Simulation summary

PBEsol gives a (1 1 0)-oriented fluorite-type Al2Cu surface (4.1 Å film) (remark: doubtful) a DOS near E_F (about ±0.2 eV) of 0.424 states/eV per atom. PBEsol gives a (1 1 0)-oriented ScTaMnCo surface in P4mm, no. 99 (6.5 Å film) (remark: doubtful) a DOS near E_F (about ±0.2 eV) of 1.452 states/eV per atom. PBE gives a (1 0 0)-oriented Ni2B surface in I4/mcm, no. 140 (7.5 Å film) a DOS near E_F (about ±0.2 eV) of 0.701 states/eV per atom. vdW-DF-cx gives HfZrTiSe6 in P312, no. 149 (remark: doubtful) a DOS near E_F (about ±0.2 eV) of 0.137 states/eV per atom. LDA predicts that the (001) surface of MnP-type CrP in Pnma (8.8 Å film) (remark: doubtful) has a DOS near E_F (about ±0.2 eV) of 1.099 states/eV per atom. PBEsol predicts that InBAs2 in R3m, no. 160 has a DOS near E_F (about ±0.2 eV) of 0.128 states/eV per atom. r²SCAN predicts that a (1 0 0)-oriented CoNiSi4 surface in Pmmn, no. 59 (3.8 Å film) has a DOS near E_F (about ±0.2 eV) of 0.385 states/eV per atom. r²SCAN predicts that a (1 0 0)-oriented LaCoSi surface in P4/nmm, no. 129 (8.0 Å film) has a DOS near E_F (about ±0.2 eV) of 0.464 states/eV per atom. LDA predicts that a (1 0 0)-oriented TaNiAl2 surface in I-4m2, no. 119 (9.4 Å film) has a DOS near E_F (about ±0.2 eV) of 0.725 states/eV per atom. r²SCAN predicts that a free-standing 2D crystal of VSnS4 in P2/m, no. 10 (1 layer) has a DOS near E_F (about ±0.2 eV) of 0.327 states/eV per atom, a spin polarization near the Fermi level of 82.74 % and a max. atomic spin moment m_s of 1.052 Bohr magnetons. PBEsol gives the (110) surface of Nb in Im-3m (18.7 Å film) a DOS near E_F (about ±0.2 eV) of 1.414 states/eV per atom. MS2 predicts that a free-standing 2D crystal of NbSSe in R3m, no. 160 (1 layer) has a DOS near E_F (about ±0.2 eV) of 0.884 states/eV per atom.